Computed values

At the DFT (PBEsol) level, Mg4Zn3CdS8 (P1) shows an effective mass of electrons of 0.21 m_e. According to BLYP, Nb2O5 (Pbam) (remark: doubtful) has an effective mass of electrons of 1.01 m_e. As measured, Nb2O5 (α) has an electron mass of 4 m_e (oxygen-deficient, n-type, Seebeck effect). According to r2SCAN+D3(BJ), W2Se3Te (P2/m) has an effective mass of electrons of 0.50 m_e. According to DFT-LDA, Cs2K2SnGeF12 (C2) has an effective mass of electrons of 0.77 m_e. At the HSE06+D3 level, a sheet of SiAsS (P-1) (2 layers) shows an effective mass of electrons of 0.32 m_e. At the r2SCAN+D3(BJ) level, InAl4AsP4 (Imm2) shows an effective mass of electrons of 0.34 m_e. At the r2SCAN+SOC level, CsHg2GaSe4 (I222) shows an effective mass of electrons of 0.29 m_e. According to HISS, Ag2CdGeSe3Te (Cm) has an effective mass of electrons of 0.12 m_e. According to PBEsol+D3, MgB2S4 (I4/m) has an effective mass of electrons of 0.66 m_e. According to MS-PBEl, Al5N3As2 (C2) has an effective mass of electrons of 0.29 m_e. At the r2SCAN+rVV10 level, Ba2CrO3F (P4/nmm) shows an effective mass of electrons of 0.66 m_e. According to DFT (PBEsol), Pb3ZnSTeSe2 (Amm2) (remark: doubtful: the gap is so narrow that the bands may be inverted) has an effective mass of electrons of 0.20 m_e.